LAK on r²SCAN geometries run on melt-quenched amorphous InGaZnO₄ (quench rate 3 K/ps), O vacancy (charge +1; the missing O was bonded to 1 In, 1 Ga and 1 Zn; nearest metals In at 2.0 Å, Zn at 2.0 Å, Ga at 2.6 Å, Ga at 3.2 Å and In at 3.8 Å) (remark: not checked against measurements; a learned potential made the glass; it may ionize in a larger cell; this form is never the stable one in HSE06) finished: overall ESR hyperfine broadening from In, Ga and H nuclei (standard deviation σ) = 535.8 mT, rms width of the whole ESR spectrum from In, Ga and H hyperfine coupling with the dominant nucleus omitted = 19.0 mT, spin-density participation ratio normalised to a cell of about 170 atoms = 0.032